r2SCAN+rVV10 gives a free-standing (100) slab of antipolar orthorhombic (Pbca) Hf0.5Zr0.5O2 with 6 cation layers (Miller indices referred to a 10.0 × 5.2 × 5.1 Å cell, alternating Hf and Zr planes, 2 H2O adsorbed per 27 Å² cell on each surface) (remark: not checked against measurements) a cation layer 1–2 spacing change vs. bulk (layer 1 at surface, avg. of both sides) of -0.1 %, a cation layer 2–3 spacing change vs. bulk (layer 1 at surface, avg. of both sides) of -0.1 % and a cation layer 3–4 spacing change vs. bulk (layer 1 at surface, avg. of both sides) of 0.1 %.

r2SCAN+rVV10 gives an isolated slab with 6 metal-atom layers built from bulk P21/c HfO2 in the (010) orientation (both in-plane lattice parameters strained by +3%, bare faces) (remark: this method missed its lab check) a cation layer 1–2 spacing change vs. bulk (layer 1 at surface, avg. of both sides) of -8.1 %, a cation layer 2–3 spacing change vs. bulk (layer 1 at surface, avg. of both sides) of 2.5 % and a cation layer 3–4 spacing change vs. bulk (layer 1 at surface, avg. of both sides) of -0.6 %.

r2SCAN+rVV10 predicts that an isolated slab with 8 metal-atom layers built from bulk P21/c ZrO2 in the (-101) orientation (in-plane lattice: relaxed, reference area: as cut, surfaces: bare) (remark: this method missed its lab check) has a cation layer 1–2 spacing change vs. bulk (layer 1 at surface, avg. of both sides) of -13.1 %, a cation layer 2–3 spacing change vs. bulk (layer 1 at surface, avg. of both sides) of -5.4 %, a cation layer 3–4 spacing change vs. bulk (layer 1 at surface, avg. of both sides) of 0.9 % and a cation layer 4–5 spacing change vs. bulk (layer 1 at surface, avg. of both sides) of -3.9 %.